DFT results

hexagonal Nb<sub>2</sub>AlN [P6<sub>3</sub>/mmc], -1.2% biaxial strain in the (10-10) plane
functional: PBEsol
volume: 13.5 A^3/atom

In3Al2N3P2 [Cm]
functional: PBEsol
ΔH<sub>f</sub>: -0.35 eV per atom

Cu4AlGa2BS8 [C2], -1% biaxial strain in the (001) plane
functional: MACE-MPA-0 (machine-learned potential)
volume: 17.5 A^3/atom

trigonal WMo<sub>3</sub>S<sub>4</sub>Se<sub>2</sub>Te<sub>2</sub> [P3m1], P3m1 order with 4% unlike pairs
functional: r2SCAN+D3(BJ)
ΔH<sub>f</sub>: -0.72 eV per atom